First-principles data

ωB97M-V without VV10//ωB97X-D3(BJ) run on gaseous CF3O, name: trifluoromethoxy radical (remark: not checked against measurements) finished: α_iso (static, electronic) = 3.25 Å3
ωB97M-V without VV10//ωB97X-D3(BJ) run on gaseous IrMeF, name: fluoro(methyl)iridium (remark: not checked against measurements; a ground state's spin is unsure) finished: α_iso (static, electronic) = 8.14 Å3
ωB97M-V without VV10//ωB97X-D3(BJ) run on gaseous HfCl3, name: hafnium trichloride (remark: not checked against measurements) finished: α_iso (static, electronic) = 12.6 Å3
ωB97M-V without VV10//ωB97X-D3(BJ) run on gaseous MgCl(OH), name: chloro(hydroxo)magnesium (remark: not checked against measurements) finished: α_iso (static, electronic) = 5.83 Å3
ωB97M-V without VV10//ωB97X-D3(BJ) run on gaseous [LiF]2, name: lithium fluoride dimer (remark: not checked against measurements) finished: α_iso (static, electronic) = 2.53 Å3
ωB97M-V without VV10//ωB97X-D3(BJ) run on gaseous XeF4, name: xenon tetrafluoride (remark: not checked against measurements) finished: α_iso (static, electronic) = 6.66 Å3
ωB97M-V without VV10//ωB97X-D3(BJ) run on gaseous Mo(CO)5(PH3), name: pentacarbonyl(phosphine)molybdenum (remark: not checked against measurements) finished: α_iso (static, electronic) = 22.7 Å3
ωB97M-V without VV10//ωB97X-D3(BJ) run on gaseous TiCpBr2, name: dibromo(cyclopentadienyl)titanium (remark: not checked against measurements) finished: α_iso (static, electronic) = 19.0 Å3
ωB97M-V without VV10//ωB97X-D3(BJ) run on gaseous GaBr3(SMe2), name: tribromo(dimethyl sulfide)gallium (remark: not checked against measurements) finished: α_iso (static, electronic) = 20.8 Å3
ωB97M-V without VV10//ωB97X-D3(BJ) run on gaseous Sn(NH2)4, name: tetraamidotin (remark: not checked against measurements) finished: α_iso (static, electronic) = 11.2 Å3
ωB97M-V without VV10//ωB97X-D3(BJ) run on gaseous ZnEt(NHtBu), name: (tert-butylamido)(ethyl)zinc (remark: not checked against measurements) finished: α_iso (static, electronic) = 16.5 Å3
ωB97M-V without VV10//ωB97X-D3(BJ) run on gaseous B(OiPr)3, name: triisopropoxyborane (remark: not checked against measurements) finished: α_iso (static, electronic) = 20.7 Å3
ωB97M-V without VV10//ωB97X-D3(BJ) run on gaseous V(O)H2, name: dihydridooxovanadium (remark: not checked against measurements) finished: α_iso (static, electronic) = 6.19 Å3
ωB97M-V without VV10//ωB97X-D3(BJ) run on gaseous OsOCl4, name: tetrachlorooxoosmium (remark: not checked against measurements) finished: α_iso (static, electronic) = 15.2 Å3
ωB97M-V without VV10//ωB97X-D3(BJ) run on gaseous SiMeI2, name: diiodo(methyl)silicon (remark: not checked against measurements) finished: α_iso (static, electronic) = 17.2 Å3
ωB97M-V without VV10//ωB97X-D3(BJ) run on gaseous LaBr3, name: lanthanum tribromide (remark: not checked against measurements) finished: α_iso (static, electronic) = 16.7 Å3
ωB97M-V without VV10//ωB97X-D3(BJ) run on gaseous WClBr4, name: tetrabromochlorotungsten (remark: not checked against measurements) finished: α_iso (static, electronic) = 22.9 Å3
ωB97M-V without VV10//ωB97X-D3(BJ) run on gaseous SiHEt, name: ethylhydridosilicon (remark: not checked against measurements) finished: α_iso (static, electronic) = 8.88 Å3
ωB97M-V without VV10//ωB97X-D3(BJ) run on gaseous LuF, name: lutetium monofluoride (remark: not checked against measurements) finished: α_iso (static, electronic) = 14.1 Å3
ωB97M-V without VV10//ωB97X-D3(BJ) run on gaseous Ti(MeCp)Br3, name: tribromo(methylcyclopentadienyl)titanium (remark: not checked against measurements) finished: α_iso (static, electronic) = 24.6 Å3
ωB97M-V without VV10//ωB97X-D3(BJ) run on gaseous Pt(PMe3), name: (trimethylphosphine)platinum (remark: not checked against measurements) finished: α_iso (static, electronic) = 16.0 Å3
ωB97M-V without VV10//ωB97X-D3(BJ) run on gaseous VO(NH2)3, name: triamidooxovanadium (remark: not checked against measurements) finished: α_iso (static, electronic) = 10.4 Å3
ωB97M-V without VV10//ωB97X-D3(BJ) run on gaseous VI2, name: vanadium diiodide (remark: not checked against measurements) finished: α_iso (static, electronic) = 15.8 Å3
ωB97M-V without VV10//ωB97X-D3(BJ) run on gaseous Bi(OMe)2, name: dimethoxobismuth (remark: not checked against measurements) finished: α_iso (static, electronic) = 11.9 Å3
ωB97M-V without VV10//ωB97X-D3(BJ) run on gaseous Ru(PF3)4, name: tetrakis(trifluorophosphine)ruthenium (remark: not checked against measurements) finished: α_iso (static, electronic) = 19.7 Å3
ωB97M-V without VV10//ωB97X-D3(BJ) run on gaseous Hf(NH2)(NMe2), name: amido(dimethylamido)hafnium (remark: not checked against measurements) finished: α_iso (static, electronic) = 18.5 Å3
ωB97M-V without VV10//ωB97X-D3(BJ) run on gaseous Si(OMe)(OEt), name: ethoxo(methoxo)silicon (remark: not checked against measurements) finished: α_iso (static, electronic) = 11.4 Å3
ωB97M-V without VV10//ωB97X-D3(BJ) run on gaseous VOBr2, name: dibromooxovanadium (remark: not checked against measurements) finished: α_iso (static, electronic) = 11.8 Å3
ωB97M-V without VV10//ωB97X-D3(BJ) run on gaseous V(iPr)Cl3, name: trichloro(isopropyl)vanadium (remark: not checked against measurements) finished: α_iso (static, electronic) = 17.9 Å3
ωB97M-V without VV10//ωB97X-D3(BJ) run on gaseous MoH2F2, name: difluorodihydridomolybdenum (remark: not checked against measurements; a ground state's spin is unsure) finished: α_iso (static, electronic) = 6.22 Å3
ωB97M-V without VV10//ωB97X-D3(BJ) run on gaseous Mg(CF3)Cl, name: chloro(trifluoromethyl)magnesium (remark: not checked against measurements) finished: α_iso (static, electronic) = 7.78 Å3
ωB97M-V without VV10//ωB97X-D3(BJ) run on gaseous Sn(allyl)2, name: bis(allyl)tin (remark: not checked against measurements) finished: α_iso (static, electronic) = 18.2 Å3